Calculations on Au2AgSb [P4/mmm] with r2SCAN yield a DOS at the Fermi level (SOC included) of 0.36 per eV per atom. With r2SCAN+rVV10, we obtain for Y5Bi4P [I4/m] a DOS at the Fermi level (SOC included) of 0.16 per eV per atom. With r2SCAN+rVV10, we obtain for La4Bi2PN2 [C2/m] a DOS at the Fermi level (SOC included) of 0.23 per eV per atom. With r2SCAN, we obtain for CeAm5N6 [C2/m] a DOS at the Fermi level (SOC included) of 1.18 per eV per atom.